First-principles data

compound; case; method; remark; U_eff [eV]
nitrogen incorporated in place of oxygen in an amorphous In-Ga-O network (In-to-Ga ratio of 3 to 1); at the oxygen site whose three bonds to indium measured 2.06, 2.07 and 2.10 Å before defect formation; DD-PBE0; "a learned potential made the glass; not checked against measurements, and a related check on crystals missed; a single hole may be bound too weakly; one site in one model"; 0.71